compound & space group & system & functional & remark & residual resistivity in the dilute limit (averaged over directions) [μΩ cm per at.%] \\
\hline
hexagonal Al$_{3}$Y & P6$_{3}$/mmc & N$_{i}$–V$_{Y}$ pair, in a hole beside the vacant site & RPBE + defect scattering theory & not checked against measurements & 66.0 \\
orthorhombic YSi (yttrium monosilicide) & Cmcm & O$_{i}$–V$_{Si}$ pair & RPBE + defect scattering theory & not checked against measurements & 81.6 \\